- reduced-density amorphous InGaZnO4 (ρ = 5.24 g cm⁻³), O atom (neighbours Zn at 1.87 Å (which has 4 O), In at 2.00 Å (4 O), In at 2.16 Å (6 O)), pristine, quenched model 7, 1 eV broadening, energies calibrated against the measured ZnO peak: r2SCAN with a full core hole (remark: such values missed their lab check; a learned potential made the glass) onset of the O K-edge absorption (where the cross-section reaches 0.25 Mb) 530.80 eV, centroid of the O K-edge absorption (over 528 to 548 eV) 538.52 eV, peak energy of the O K-edge absorption (1st of 4 peaks) 531.7 eV, peak energy of the O K-edge absorption (2nd of 4 peaks) 534.9 eV, peak energy of the O K-edge absorption (3rd of 4 peaks) 538.4 eV, peak energy of the O K-edge absorption (4th of 4 peaks) 545.5 eV
- pristine Ru(0001), C atom (bonded to 3 H and Si; one of 2 alike) of intact adsorbed SiMe2Cl2, coverage 0.99 × 10¹⁴ cm⁻²: r2SCAN+rVV10 (remark: at best metastable, as a reacted form is lower) shortest bond length C-H 1.09 Å, longest bond length C-H 1.10 Å, bond length C-Si 1.84 Å, height above the adsorbate-free surface's top heavy atom 3.6 Å
- amorphous Ta3N5, reaction Ta-N + H2 → Ta-H + H-N of one molecule with one Ta-N bond, at one 2.18 Å bond picked as typical, with the attacked Ta bonded to 6 N, and the leaving N to 3 Ta at angles of 92° and 95° to the bond: rev-vdW-DF2 on r2SCAN+rVV10 geometries (remark: barely checked against measurements; a learned potential made the glass; probably about 0.2 eV too low, to judge by coupled cluster on molecules; the search is unsure in glasses with a metal; includes the molecule's move from another atom, where it may react more easily; the attacked bond doesn't fully break) activation barrier (from the molecule's lowest state beside the bond) 0.52 eV
- W(110) clean surface, reaction Co(C5H5)(CO)* → Co(C5H5)* + CO* (further dissociation; following CoCp(CO)2 → Co(C5H5)(CO)* + CO*; the grafted Co is bonded to four W of the surface), 1.13 nm² supercell: r2SCAN+rVV10 (remark: not checked against measurements) reaction energy 0.44 eV, reaction energy (to the product, at the best site found) 0.04 eV
- Li-doped antipolar orthorhombic Pbca Hf0.5Zr0.5O2 with 6.25% Li on the cation sites and 4.69% charge-compensating O vacancies on the O sites, zero stress, one Hf15Zr15Li2O61 special quasirandom structure (SQS): r²SCAN (remark: not checked against measurements) shortest edge of the pseudocubic cell 5.014 Å, middle edge of the pseudocubic cell 5.118 Å, longest edge of the pseudocubic cell 5.233 Å
- pristine Al(111), N atom (bonded to 2 C and Ti, and to Al of the surface; one of 2 alike) of intact adsorbed Ti(NMe2)4, coverage 0.91 × 10¹⁴ cm⁻²: RPBE ΔSCF on r2SCAN+rVV10 geometries (remark: its lab check passed, but had no case like this; partly dissociated, with a bond stretched by over 18%) core-level N 1s binding energy (from the Fermi level, calibrated to one measured line) 398.58 eV
- initially bare Rh(111), after adsorbing 1.3 S per nm², reaction 1/2 S2(g) → S(surface), 0.75 nm² cell: rev-vdW-DF2//r2SCAN+rVV10 (remark: r2SCAN+rVV10 missed its lab check; r2SCAN+rVV10's magnetism here may be an artefact) mean reaction energy (from zero up to this coverage) -3.16 eV
- Nb-doped MgZnO2 (Pmc2₁), 6.25% Nb_Zn, 1.3×10²¹ cm⁻³, atomically ordered alloy, neutral dopants on a regular lattice, r2SCAN cell of the dopant-free crystal, SOC off: TASK on r2SCAN geometries (remark: the same calculation in HSE06 missed its lab check) optical effective mass along a (undoped host with as many electrons in rigid bands) 0.502 m_e, optical effective mass along b (undoped host with as many electrons in rigid bands) 0.531 m_e, optical effective mass along c (undoped host with as many electrons in rigid bands) 0.513 m_e
- cubic yttrium sesquioxide, Y vacancy neighboring Al at the Y position (VY–AlY), charge -3, on the Y site with 6 O at 2.28 Å and the Y site with 6 O at 2.25 to 2.33 Å, atom: O with 1 Al at 1.77 Å and 2 Y at 2.18 to 2.37 Å, 1.8 Å from the defect: PBEsol ΔSCF on r2SCAN geometries (remark: such values missed their lab check) core-level O 1s binding-energy shift (relative to the perfect crystal) -0.95 eV
- MFM capacitor at 0 V (ferroelectric: tetragonal P4mm PbZr0.5Ti0.5O3 (001), both electrodes: Rh (001)), 16 cation planes thick, ending in (Zr,Ti)O2 below and PbO above, ordered alloy, fcc Rh strained to fit the film, single domain, polarized toward the top interface: LDA on r2SCAN+rVV10 geometries (remark: the same calculation in HSE06 missed its lab check; the electrode is strained by up to 6.0%) electron barrier (interface that the polarization points away from) 1.20 eV, electron barrier (interface that the polarization points toward) 0.98 eV, hole barrier (interface that the polarization points away from) 1.15 eV, hole barrier (interface that the polarization points toward) 1.36 eV
- near-interface Si_Al in an a-Al2O3/a-SiO2 stack, at a depth of 4.9 Å in amorphous Al2O3 from interface 2, 5-fold coordinated by O: HISS (remark: one site in one model; a metastable level in HSE06; the glass itself may hold the carrier; includes a wider rearrangement of the stack; the same calculation in HSE06 missed its lab check) transition level above valence band of amorphous Al2O3 (+2/+1) 0.48 eV, transition level above valence band of amorphous Al2O3 (+1/0) 5.96 eV
- cubic ordered Mg0.25Zn0.75Se (P-43m, cubic), Sn at the Se position (SnSe), ordered alloy: r²SCAN (remark: this charge state isn't settled) distance from the Sn atom to its nearest neighbour, Se (charge +4) 2.71 Å, displacement of the Sn atom from the lattice site (charge +4) 1.71 Å, distance from the Sn atom to its nearest neighbour, Se (charge +3) 2.84 Å, displacement of the Sn atom from the lattice site (charge +3) 1.38 Å, distance from the Sn atom to its nearest neighbour, Zn (charge +2) 2.63 Å, displacement of the Sn atom from the lattice site (charge +2) 1.04 Å
- nitrogen ingress at the Si/Ti-terminated (0001) face of Ti5Si3, θ_N = 2.1 atoms/nm², lowest surface minimum → lowest subsurface minimum ≤ 2.15 Å deep: r2SCAN+rVV10 on rescaled rev-vdW-DF2 geometries (remark: not checked against measurements; the slab may have a lower magnetic state) overall barrier (without zero-point energy) 0.54 eV
- otherwise adsorbate-free Ge(001)-(2×1), reaction SH* → S* + H* (decomposition of an adsorbed fragment; the group's H moves to a surface Ge atom that is two bonds from its site, and its S atom bonds to a surface Ge atom that is bonded to its site) at the two atoms of one dimer (Ge-SH and Ge-H), 2.56 nm² supercell: RPBE//r2SCAN+rVV10 (remark: r2SCAN+rVV10 missed its lab check on barriers; may be too high, as neighbouring dimers tilt alike at a saddle) activation barrier (largest rise from a minimum to a saddle) 1.22 eV, reverse barrier (largest rise from a minimum to a saddle) 1.04 eV
- amorphous form of Ga2O3, O atom (bonded to 3 Ga; 2.90 Å from the defect) at an O vacancy holding one H (charge -1; as H on metal; the missing O was bonded to 3 Ga; nearest metals Ga at 1.7 Å, Ga at 1.9 Å, Ga at 2.1 Å, Ga at 3.1 Å and Ga at 3.3 Å): LAK on r2SCAN geometries (remark: such values missed their lab check; a learned potential made the glass; metals trap two of the electrons; includes a lasting rearrangement of the glass) quadrupole coupling C_Q of ¹⁷O 4.57 MHz
- non-crystalline In-Zn oxide of metal composition In:Zn = 1:5, Zn atom (bonded to 4 O; 2.41 Å from the defect) at interstitial H (charge +1; as a hydroxyl; nearest metals Zn at 2.4 Å, Zn at 2.4 Å, Zn at 2.5 Å, Zn at 2.6 Å and Zn at 2.7 Å): r²SCAN (remark: not checked against measurements; a learned potential made the glass; includes a lasting rearrangement of the glass; without the cell's charged background, about 0.2 eV higher per unit of positive charge; with the core hole its sign may differ) initial-state Zn 1s binding-energy shift (relative to its element's mean in the defect-free film) 0.28 eV, initial-state Zn 1s binding-energy shift (relative to the same atom without the defect) -0.23 eV